crystal, space group, system, theory, remark, calculated band gap [eV]
Sr4PbS5 (100) surface, I4/mmm, 4.2 Å slab, GAM, -, 2.24
La2Ru2Al (100) surface, Immm, 6.0 Å slab, DFT-HSE06, -, 0.00
Co4Pt3Pd2Ni (110) surface, P4/mmm, 5.6 Å slab, DFT-HSE06, -, 0.00
ScVFe2, P4/mmm, -, WC, -, 0.00
SrRhF6 (11-20) surface, R-3m, 10.8 Å slab, DFT-PBEsol, -, 0.00
KNaMoO2F4 (100) surface, P4/nmm, 12.0 Å slab, BEEF-vdW, "doubtful: the cells may differ in a second way, such as a distortion that only some of them made, so their differences needn't come from the stated change", 3.03
VMoF6 (10-10) surface, R-3, 7.4 Å slab, HISS, -, 2.69
Sn2HfF8, C2/m, -, HISS, -, 5.51
TiTaMo2 (001) surface, Cmcm, 4.5 Å slab, HSE12, -, 0.00
IrCoAl2, -, "(110)-cut slab, t ≈ 10 Å, outermost Al atoms replaced with Cu", DFT-r2SCAN, -, 0.00
Sc2Cr2CSi2, C2/m, -, HSE12s, -, 0.00
Cs2Au4AsP, Amm2, -, DFT (LDA), -, 0.84